When Li4Cu5 (I4/mmm) is calculated with MACE-MPA-0 (machine-learned potential), the bulk elastic modulus is 60 GPa.
When Nb2CoAl3 (Cmmm) is calculated with MACE-MPA-0 (machine-learned potential), the bulk elastic modulus is 163 GPa.